Calculations on Co₃YLa₇ [P3m1] with r2SCAN yield a ρ of 5.88 g/cc.

With r²SCAN+U, we obtain for Ni₂K₃AsO₆ [C2/m] a conduction-band effective mass of 0.47 m_0.

Calculations on Sn₂InSe₃ [I4/mmm] with r²SCAN+rVV10 yield a nearest-neighbour bond length d(In–Se) of 2.95 Å and a nearest-neighbour bond length d(Sn–Se) of 2.96 Å.

Calculations on Mg₁₁Ca₃ [Immm] with r2SCAN yield a C44 of 12.9 GPa, a C55 of 17.3 GPa and a C66 of 19.7 GPa.

Calculations on Al₃Ir₂NiTi₂Sc [Amm2] with r2SCAN yield an average volume per atom of 15 Å3/atom.

Calculations on IrLa₃C₄ [C2/m] with r2SCAN yield a wavelength of the reflectance dip of 520 nm and a dip reflectance of 33 %.

Calculations on K₂CsF₃ [P-3m1] with r2SCAN yield a Cs 5p electron count per atom (filled states) of 5.9, a Cs 5p-band center vs. VBM (occupied states) of -5.27 eV, a K 3p electron count per atom (filled states) of 6.0, a K 3p-band center vs. VBM (occupied states) of -9.81 eV, a F 2p electron count per atom (filled states) of 5.8 and a F 2p-band center vs. VBM (occupied states) of -0.30 eV.

With r2SCAN, we obtain for Pd₆TiHf [P4/mmm] a Pd–Pd nearest-neighbor distance of 2.76 Å, a nearest-neighbour bond length d(Ti–Pd) of 2.76 Å and a nearest-neighbour bond length d(Hf–Pd) of 2.79 Å.